r2SCAN meta-GGA run on FePdSi2 (space group P21), (001)-oriented surface, 4.7-Å-thick slab (remark: doubtful) finished: ionization potential (IP) = 4.86 eV
DFT (PBEsol) run on ordered TiPtGe0.5Si0.5 (space group R3m), (11-20)-oriented surface, 8.3-Å-thick slab finished: ionization potential (IP) = 4.28 eV
HSE06@PBE run on Sb2S3 (space group C2/m), ultrathin sheet, 2-layer-thick film finished: ionization potential (IP) = 6.26 eV
DFT-LDA run on 3R-MoTe2, ultrathin sheet, 2-layer-thick film (remark: doubtful) finished: ionization potential (IP) = 4.99 eV; vs observed: MoTe2 (P63/mmc): ionisation energy 4.9 eV ((0001) face, photoemission)
DFT (PBEsol) run on WSSe (space group R3m), ultrathin sheet, thickness 1 layer (remark: doubtful) finished: ionization potential (IP) = 5.84 eV
PBE+D3(BJ) run on wurtzite GeC (space group P63mc), (10-10)-oriented surface, hydrogen-terminated film, 16.9 Å thick finished: ionization potential (IP) = 4.34 eV
DFT (PBEsol) run on Ge4H, ultrathin sheet, Cl-terminated in place of the outermost H finished: ionization potential (IP) = 5.87 eV
DFT (PBE) run on NaInS2 (space group R-3m), (11-20) surface, 7.6 Å film finished: ionization potential (IP) = 5.73 eV
DFT (PBE) run on SnPtS4 (space group P2/m), ultrathin sheet, 2-layer-thick film finished: ionization potential (IP) = 6.11 eV
r2SCAN meta-GGA run on ZrSSe, sheet (remark: doubtful) finished: ionization potential (IP) = 6.12 eV
HSEsol run on AgCuO (space group P4322), (100)-oriented surface, 4.4-Å-thick slab finished: ionization potential (IP) = 6.24 eV
HSE06@PBE run on MgS, (001) film, about 10 Å thick, with Zn for the outermost Mg finished: ionization potential (IP) = 6.32 eV